Calculated properties

O adatom on Cp-covered Ru(0001) (1.9 Cp nm⁻²), A = 1.59 nm²
functional: rev-vdW-DF2
remark: this method missed its lab check on clean surfaces
formation energy w.r.t. H2O(g) + H2(g): -0.57 eV